{"formula": "RbBa3Sr4Ir4Ta4O24", "sg": "P-43m", "xc": "r2SCAN", "remark": "the magnetic order is undecided", "magnetic moment [μ_B/atom]": 0.02}
{"formula": "BiSbSe2S", "sg": "Pnma", "xc": "HSE06+D3", "magnetic moment [μ_B/atom]": 0.00}
{"formula": "O10 Sr4 Zr3", "sg": "Pbca, #61", "xc": "r2SCAN", "magnetic moment [μ_B/atom]": 0.00}
{"formula": "Nb5 Te2 Tl2", "sg": "P4/mmm, #123", "xc": "PBEsol", "magnetic moment [μ_B/atom]": 0.00}
{"formula": "Te1 V7", "sg": "F4132, #210", "xc": "r2SCAN", "magnetic moment [μ_B/atom]": 0.00}
{"formula": "In3 Ir2", "sg": "P-3m1, #164", "xc": "r²SCAN+rVV10", "magnetic moment [μ_B/atom]": 0.00}
{"formula": "F6 Nb1 Tl1", "sg": "R-3, #148", "xc": "r²SCAN+rVV10", "magnetic moment [μ_B/atom]": 0.00}
{"formula": "Ag1 Mo7 Se11 Te3", "sg": "R3, #146", "xc": "r²SCAN+rVV10", "magnetic moment [μ_B/atom]": 0.00}
{"formula": "CoTaN2", "sg": "R-3m", "xc": "r2SCAN", "magnetic moment [μ_B/atom]": 0.51}
{"formula": "Ca1 O2 V1", "sg": "I41/amd, #141", "xc": "r²SCAN+U", "magnetic moment [μ_B/atom]": 0.00}
{"formula": "Cd1 O3 Ra2", "sg": "C2/c, #15", "xc": "r²SCAN+rVV10", "magnetic moment [μ_B/atom]": 0.00}
{"formula": "Ga1 O4 P1", "sg": "Pbca, #61", "xc": "HSE06", "magnetic moment [μ_B/atom]": 0.00}